Task: estimate the RPBE//rev-vdW-DF2 result for the HF adsorbate on Rh(111) (remark: the same calculation in rev-vdW-DF2 missed its lab check).
Answer: adsorption energy E_ads (negative = bound) -0.05 eV

Q: What does RPBE ΔSCF on r2SCAN+rVV10 geometries give for a surface Co atom (bonded to 7 Si, and to Si of the adsorbate; 0.6 Å below the adsorbate-free surface's top heavy atom) beside intact adsorbed Si(OEt)4 on (111)-oriented CoSi2 with a bare surface ending in the atomic planes Si, Co, Si (at a coverage of 0.91/nm²) (remark: its lab check passed, but had no case like this; its calibration, in a metal, may not carry over)?
A: The binding energy of the Co 2p3/2 photoemission line (zero at the Fermi level, calibrated using one measured line) is 778.91 eV.

Task: estimate the CCSD(T)//ωB97X-D3(BJ) result for the gas-phase dissociative ionization e⁻ + Sc(MeCp) → Sc⁺ + MeCp + 2 e⁻ (remark: not checked against measurements).
Answer: 0 K thermochemical limit for the reaction 10.10 eV

Q: What does HSE06 hybrid DFT give for the point defect Si_i in zinc-blende SiGe (ordered alloy, ground-state structure in each charge state) (remark: not checked against measurements)?
A: The lowest principal elastic dipole moment at charge 0 (positive sign: defect expands the lattice) is 3.6 eV, the intermediate eigenvalue of the elastic dipole tensor in charge state 0 (positive for lattice expansion) is 6.4 eV and the highest principal component of the elastic dipole tensor, P_max (charge state 0, positive for expansion of the host) is 13.9 eV.

Task: estimate the r2SCAN meta-GGA result for a Zn atom (bonded to 4 O at 1.87 to 2.04 Å) in low-density amorphous structure of InGaZnO4 at 5.53 grams per cubic centimetre (pristine structure from quench run 3) (remark: such values missed their lab check; a learned potential made the glass).
Answer: zinc-67 quadrupolar coupling C_Q 28.6 MHz and EFG asymmetry parameter η 0.70

Task: estimate the rev-vdW-DF2//r2SCAN+rVV10 result for the reaction O-[C4H12NSi]* + MoO2Br2 → O-MoOBr2(O[C4H12NSi])* at a full inhibitor layer of bis(dimethylamino)dimethylsilane (bound by SiMe2(NMe2)2 + H* → SiC4H12N* + C2H7N; 2.1 per nm²), less one molecule per cell, on amorphous SiO2 film surface with an areal OH density of 4.1/nm² (1.45 nm² of surface per supercell) (remark: not checked against measurements; one patch of a glass that a learned potential made; the reference layer relaxed to a lower form; the slab has a lower form).
Answer: reaction energy before product desorption, relative to the separated reactants -0.37 eV

Q: What does r2SCAN+rVV10 give for rutile TiO2 with 2 P for Ti and 2 N for O in 8 formula units (lowest arrangement found, stress-free, space group C2, the ideal rutile cell's axes a ≤ b) (remark: not checked against measurements; the rutile cell is partly reconstructed)?
A: The a-axis lattice constant is 4.633 Å, the unit-cell edge length b is 4.633 Å, the c-axis lattice constant is 2.992 Å, the cell volume divided by the number of formula units is 31.88 Å^3 and the maximum angular distortion of the unit cell from 90° is 4.7 °.

Q: What does LAK on r2SCAN geometries give for an O atom (bonded to 4 Zn; 2.61 Å from the defect) at an O vacancy holding one H (charge -1; as H on metal; the missing O was bonded to 2 Ga and 1 Zn; nearest metals Ga at 1.7 Å, Zn at 1.8 Å, Ga at 2.5 Å, Zn at 3.1 Å and Zn at 3.3 Å) in a-Ga-Zn-O (cation ratio Ga:Zn = 1:5) (remark: such values missed their lab check; a learned potential made the glass; metals trap two of the electrons, and in HSE06 such forms are almost never as stable as charge +1; the sign means little, as η is near 1)?
A: The electric quadrupole coupling constant C_Q of the O-17 nucleus is -1.67 MHz.

Task: estimate the ωB97M-V/SMD//B3LYP-D4 result for the first transition state in the aqueous cleavage of the Si-O bond of Si(CH3)2F-OSiH3 (a cluster model of a low-k organosilicate) by acid hydrolysis with H3O⁺ (3 further explicit waters, etchant at 1 mol/L, associative path; at this point: Si-O forms and 2 H transfers).
Answer: WBI of the Si–O bond to the leaving group 0.44, IAO partial charge of the central Si 1.70 e, q_IAO(leaving O) -0.88 e and WBI(Si–O, forming) 0.32

Task: estimate the r2SCAN meta-GGA result for tetragonal tungsten silicide (WSi2) [I4/mmm, #139] (C11b-type, stress-relaxed (110)[1-11] shear, constant hydrostatic P = 4 GPa, stress and strain referenced to the unsheared crystal at P).
Answer: ΔH_strain at 1.4% shear strain 1.7 meV/atom, ΔH_strain at 3.5% shear strain 10.7 meV/atom, ΔH_strain at 7% shear strain 42.3 meV/atom, ΔH_strain at 10.5% shear strain 92.9 meV/atom, ΔH_strain at 14% shear strain 159.4 meV/atom and ΔH_strain at 17.5% shear strain 238.1 meV/atom

Q: What does PBEsol + Boltzmann transport with a constant mean free path give for orthorhombic Zr3AlN [Cmcm, #63] (at the r2SCAN equilibrium geometry, lattice constants ordered a < c < b) (remark: the same calculation in r2SCAN missed its lab check; so anisotropic that a polycrystal's value can lie far from the mean)?
A: The Hall carrier concentration nH at 295 K (from the magnitude of the mean RH) is 2.36 ×10²² cm⁻³ and the carrier Hall mobility normalised to a mean free path of 1 nm at 295 K is 1.72 cm2/V·s.

Q: What does transition-state theory on optB88-vdW//r2SCAN+rVV10 (no better than guessing on published processes) give for the initial uptake of (cyclopentadienyl)tris(dimethylamido)hafnium after the inhibitor hexanethiol (100 Pa; a full layer wherever it stays) on clean Cu(111) surface versus an a-SiO2 surface with 4.1 OH groups per nm² (P_prec = 10 Pa) (remark: r2SCAN+rVV10 missed its lab check on sticking probabilities; first steps on ideal surfaces, not a film's selectivity; one patch of a glass that a learned potential made; the limits are for a further step that takes 1 s or no time; the slab has a lower form; this approach missed its lab check on selectivity; uptake on Cu(111) is rough)?
A: The lower limit of log10 of the uptake-rate ratio Cu(111)/SiO2 at 150 °C is -47.4, the lower limit of log10 of the uptake-rate ratio Cu(111)/SiO2 at 250 °C is -40.1, the upper limit of log10 of the uptake rate on Cu(111) over that on SiO2 at 150 °C is -35.8 and the upper limit of log10 of the uptake rate on Cu(111) over that on SiO2 at 250 °C is -30.2.